r2SCAN+rVV10 run on CdI2-type VI2 in P-3m1 finished: largest local moment = 2.63 μB, magnetic polarization J = 0.00 T, energy change from FM to the most stable non-FM ordering = -7 meV per magnetic atom